Simulation summary

Within r2SCAN+rVV10, InZnPO₄ [Pna2₁] is found to have a static permittivity of 17.3. Within r²SCAN, AuLiAs₂I₈ [C2] is found to have a static permittivity of 13.1. Cs₂GeSe₄ [C2/m] was studied in r2SCAN+rVV10, where its static permittivity equals 6.8. Experiment gives NaF (Fm-3m) a static permittivity of 5.05. Within r²SCAN, B1 NaF is found to have a static permittivity of 4.7. Within r²SCAN, Ga₁₂BaO₁₉ [P6₃mc] is found to have a static permittivity of 13.4. W₄Mg₃Cs₂O₁₆ [I-42d] was studied in r²SCAN, where its static permittivity equals 5.5. Ca(N3)2 [C2/m] was studied in r²SCAN, where its static permittivity equals 5.4. Within r²SCAN, BeNa₂F₄ [Fddd] is found to have a static permittivity of 4.7. Within r2SCAN+rVV10, β-ZrNI is found to have a static permittivity of 12.1. Within r²SCAN, Be₂SrN₂ [I4/mcm] is found to have a static permittivity of 11.9. Within r2SCAN+rVV10, hexagonal GaNaCs₂F₆ is found to have a static permittivity of 6.0. Within r²SCAN, Al₂HgS₄ [I-4] is found to have a static permittivity of 10.0. MgBa₂Cl₆ [P-62m] was studied in r2SCAN+rVV10, where its static permittivity equals 19.7. TiZnHo₂O₆ [P2₁/c] was studied in r²SCAN, where its static permittivity equals 28.8. anti-K2NiF4-type Ca₄Sb₂O was studied in r²SCAN, where its static permittivity equals 24.9. MoVRbO₆ [Cc] was studied in r²SCAN, where its static permittivity equals 31.9.